First-principles data

CdAg2GeSSe3 (space group Cm, #8) by PET-OMAD-S+D3(BJ) (machine-learned potential) → formation energy -0.2 eV per atom
Ga2Ti6O (space group Fm-3m, #225) by MACE-MPA-0 (machine-learned potential) → formation energy -0.9 eV per atom
Nb10Si7 (space group P-31m, #162) by GGA-PBEsol → formation energy -0.7 eV per atom
Ca7As3O2 (space group I4/mmm, #139) by r²SCAN → formation energy -1.9 eV per atom